Simulation summary

[r2SCAN+rVV10] amorphous Hf53Ti47 oxide (remark: a learned potential made the glass): material density = 7.04 g cm⁻³